First-principles data

amorphous SiO2 of low density, one Cl2 molecule, at one cell's bottleneck, in a ring of 10 Si and 10 O atoms, centred 2.78 Å from the nearest atom of the undisturbed glass, closest contact Cl to O 2.86 Å
functional: transition-state theory on r2SCAN+rVV10
remark: not checked against measurements; the glass is a bond-switching model; uncertain by an order of magnitude or more; a real film may be far more permeable
log10 of the permeability in mol/(m s Pa) (that cell's, dilute gas, 200 °C): -14.7
log10 of the permeability in mol/(m s Pa) (that cell's, dilute gas, 400 °C): -14.7
log10 of the permeability in mol/(m s Pa) (that cell's, dilute gas, 900 °C): -14.6